Computed values

Calculations on the (010) surface plane of orthorhombic barium lanthanum gold telluride (BaLaAuTe$_{3}$) in Cmcm (top layer Ba, then 2 Te) with r²SCAN+rVV10 yield a surface energy γ of 0.52 J/m².

With r²SCAN with HSE06 band edges, we obtain for interstitial La (La$_\text{i}$) in monoclinic lanthanum silver oxide (La$_{3}$AgO$_{6}$) in P2/m (chemical potential limit: equilibrium with host decomposition phases) (remark: further charges may be stable) an energy of formation for net charge +3 with the electron chemical potential at the VBM of -2.17 eV, an energy of formation for net charge +2 with the electron chemical potential at the VBM of -0.97 eV and an energy of formation for net charge +1 with the electron chemical potential at the VBM of 0.74 eV.

With r²SCAN+rVV10 with HSE06 band edges, we obtain for F on O's site in WOF4 in I4 (remark: further charges may be stable; Its formation energy is below zero at every Fermi level, so either the crystal takes up this defect in bulk, or a competing phase that would limit it isn't listed) a number of unpaired electrons (q = +1) of 0.00 and a number of unpaired electrons (q = 0) of 1.

With r²SCAN with HSE06 band edges, we obtain for a missing Mo atom (VMo) in triclinic magnesium molybdenum sulfide (MgMo$_{3}$S$_{4}$) in P$\bar{1}$ (Wyckoff position 2i (0.46, 0.1, 0.77), at the chemical potential limit that most favours the defect) (remark: further charges may be stable) an energy of formation for net charge 0 with the electron chemical potential at the VBM of 2.14 eV, an energy of formation for net charge -1 with the electron chemical potential at the VBM of 2.96 eV, an energy of formation for net charge -2 with the electron chemical potential at the VBM of 4.43 eV and an energy of formation for net charge -3 with the electron chemical potential at the VBM of 6.32 eV.

With r²SCAN+rVV10 with HSE06 band edges, we obtain for Ni on Mg's site in wurtzite MgTe in P63mc (in the growth that favours it most) a midgap formation energy of 1.05 eV.

With r²SCAN with HSE06 band edges, we obtain for interstitial H in Li2B6O9F2 in Cc (in the growth that favours it most) a midgap formation energy of 1.85 eV.

With DFT-r2SCAN, we obtain for the (001) surface of CaLaCo2Ge4 in Amm2 (ending in Ge over La) a WF of 4.31 eV.

Calculations on an Al substitutional on Mg (AlMg) in tetragonal magnesium mercury zinc sulfide (Mg$_{2}$HgZnS$_{4}$) in I$\bar{4}$2m with r²SCAN with HSE06 band edges (remark: further charges may be stable) yield a number of unpaired electrons (q = +1) of 0.00 and a number of unpaired electrons (q = 0) of 1.